Calculated properties

[r²SCAN] PdNb₃ (100) in Pm3̄n: surface energy = 2.46 J/m²
[PBEsol] Ta₅Ge₃ in I4/mcm: formation energy = -0.42 eV per atom
[r²SCAN] Mn4FeGe in Cm: largest atomic moment = 3.37 μB, magnetisation = 0.00 T, size of the spin polarisation at Fermi level = 0.00 %, lead of parallel spins over the best other order = -148 meV per magnetic atom
[r²SCAN] Sc₃GeN₂ in P6₃/mmc: bulk modulus = 150 GPa